Computed values

Sb4SeSTe4 (Pm) | vdW-DF3-opt2 | energy relative to the composition-weighted average of Sb₂SeTe₂ and Sb₂STe₂ in their P2/m forms -0.236 meV atom⁻¹